Calculations on Na2(OH)Cl (space group P21/m) with r²SCAN yield an unsigned quadrupole coupling constant (QCC) of H of 0.313 MHz, a highest pure quadrupole resonance frequency of hydrogen of 0.235 MHz, a principal EFG component V_zz at the Cl site of -1.57 ×10²¹ V/m², a (V_xx − V_yy)/V_zz at the Cl site of 0.18, an unsigned quadrupole coupling constant (QCC) of Cl of 3.10 MHz and a highest pure quadrupole resonance frequency of chlorine of 1.56 MHz.
Calculations on tetragonal Ti2RuZn (space group P4/mmm) with r²SCAN yield a titanium 3d occupation number per atom of 3.0, a DOS-weighted average of E − E_F over occupied Ti 3d states of -2.06 eV, a ruthenium 4d occupation number per atom of 7.4, a DOS-weighted average of E − E_F over occupied Ru 4d states of -3.08 eV, a zinc 3d occupation number per atom of 9.9 and a DOS-weighted average of E − E_F over occupied Zn 3d states of -7.37 eV.
With r²SCAN, we obtain for rhombohedral Li4HgAs2 (space group R-3m) a principal EFG component V_zz at the As site of 20.8 ×10²¹ V/m², a (V_xx − V_yy)/V_zz at the As site of 0.00, an unsigned quadrupole coupling constant (QCC) of As of 156 MHz and a highest pure quadrupole resonance frequency of arsenic of 78.2 MHz.
Calculations on orthorhombic LaMgIn (space group Imma) with r²SCAN yield a La 5d partial density of states at the Fermi level per eV per La atom of 0.87, a La 4f partial density of states at the Fermi level per eV per La atom of 0.082, an In 5s partial density of states at the Fermi level per eV per In atom of 0.038 and an In 5p partial density of states at the Fermi level per eV per In atom of 0.29.
With r²SCAN, we obtain for Ta5VPt2 (space group P-4m2) a K_0 of 234 GPa.
With r²SCAN, we obtain for hexagonal Fe6NiP4 (space group P-6m2) an iron 3d occupation number per atom of 6.9, a DOS-weighted average of E − E_F over occupied Fe 3d states of -2.75 eV, a nickel 3d occupation number per atom of 8.9, a DOS-weighted average of E − E_F over occupied Ni 3d states of -1.90 eV, a phosphorus 3p occupation number per atom of 3.8 and a DOS-weighted average of E − E_F over occupied P 3p states of -5.51 eV.
Calculations on hexagonal Sc4GaN3 (space group P63/mmc) with r²SCAN yield a NN Sc–N separation of 2.18 angstrom and a NN Sc–Ga separation of 2.95 angstrom.
Calculations on orthorhombic CaSc2Pd4Ge4 (space group Immm) with r²SCAN yield an interband ε_2 averaged over 800–2500 nm of 21.
Calculations on La4RhIrSe2 (space group P2/m) with r2SCAN+rVV10 yield a DOS at E_F of 0.63 per eV per atom.
Calculations on Ba4Sb2N (space group I4/mmm) with r2SCAN+rVV10 yield a DOS at E_F of 0.45 per eV per atom.
Calculations on triclinic CaTi2S4 (space group P-1) with HSE06 yield a calculated band gap of 1.05 eV.
Calculations on SbSBr (space group Pnma) with r2SCAN+rVV10 yield a principal EFG component V_zz at the Sb site of -22.3 ×10²¹ V/m², a (V_xx − V_yy)/V_zz at the Sb site of 0.16, an unsigned quadrupole coupling constant (QCC) of Sb of 292 MHz, a highest pure quadrupole resonance frequency of antimony of 87.3 MHz, a principal EFG component V_zz at the S site of 6.18 ×10²¹ V/m² and a (V_xx − V_yy)/V_zz at the S site of 0.95.
With r²SCAN, we obtain for tetragonal Y3Rh2Ga (space group P4/mmm) an yttrium 4d occupation number per atom of 2.0, a DOS-weighted average of E − E_F over occupied Y 4d states of -2.35 eV, a rhodium 4d occupation number per atom of 8.4, a DOS-weighted average of E − E_F over occupied Rh 4d states of -2.44 eV, a gallium 4s occupation number per atom of 1.2 and a DOS-weighted average of E − E_F over occupied Ga 4s states of -6.42 eV.
Calculations on monoclinic K3Ca2RuO6 (space group C2/m) with r²SCAN yield a potassium 3p occupation number per atom of 5.9, a DOS-weighted average of E − E_VBM over occupied K 3p states of -13.08 eV, a ruthenium 4d occupation number per atom of 5.6, a DOS-weighted average of E − E_VBM over occupied Ru 4d states of -3.77 eV, an oxygen 2p occupation number per atom of 5.2 and a DOS-weighted average of E − E_VBM over occupied O 2p states of -2.05 eV.
With r²SCAN, we obtain for orthorhombic CaGa2Al4 (space group Cmmm) an average volume per atom of 18.8 Å³/atom.
With r2SCAN+rVV10, we obtain for cubic Cs2NaPuAt6 (space group Fm-3m) an absolute local spin moment on Pu including SOC of 4.84 Bohr magnetons and a total spin moment M_spin with spin–orbit coupling (SOC) of 4.92 μB per formula unit.